Q: What does r2SCAN meta-GGA give for Ca4RuO6 (R-3c) (-1.6% uniaxial strain along [0001])?
A: The strain averaged over the two transverse directions is 0.470 %.

Task: estimate the r2SCAN meta-GGA result for CrWO6 (P4/nmm, No. 129) (under 15 GPa).
Answer: electronic density of states near the Fermi level (within about 0.4 eV) 0.124 states/eV per atom

Task: estimate the DFT-LDA result for La4PTe3 (R-3m, No. 166) (remark: doubtful: it includes the strain energy of another functional's geometry).
Answer: ΔE relative to Cmmm -0.50 meV atom⁻¹

Task: estimate the HSE06 hybrid DFT result for BiSc8SbTe6 (Fmm2, No. 42).
Answer: electronic density of states near the Fermi level (within about 0.4 eV) 0.441 states/eV per atom

Task: estimate the r2SCAN meta-GGA result for HfRh5 (Cmmm).
Answer: electronic density of states near the Fermi level (within about 0.2 eV) 1.086 states/eV per atom

Q: What does GGA-PBEsol give for Sn5S2Se2Te (R3m) (+0.8% biaxial strain in the (10-10) plane)?
A: The mean atomic volume is 26.3 Å³ per atom.

Q: What does HSE06 hybrid DFT give for Ta2W3Nb2 (R-3m)?
A: The electronic density of states near the Fermi level (within about 0.2 eV) is 0.734 states/eV per atom, the Voigt–Reuss–Hill shear modulus is 54.05 GPa, the E_VRH is 151.1 GPa, the C11 is 313.5 GPa, the C12 is 206.8 GPa and the C13 is 222.2 GPa.

Task: estimate the GGA-PBEsol result for KNa2VO4 (I-42m) (remark: doubtful).
Answer: harmonic average of the effective mass of holes over crystal directions 3.525 m0